Simulation summary

According to DFT (LDA), Br$_{6}$GaInMn in P312 has an atomic volume of 28.7 Å^3/atom.